## ordered W0.75Mo0.25S0.5Se1.5 [No. 156], biaxial ε_∥ = -0.75%, (0001) plane
GFN1-xTB (tight binding) results
remark: doubtful: it relaxed to a cell whose proportions differ from the given one's by over 8%
calculated lowest direct bandgap: 1.244 eV

## As4Se3 [No. 166], external pressure of 1.5 GPa
vdW-DF-cx results
V/N: 22.5 Å³/atom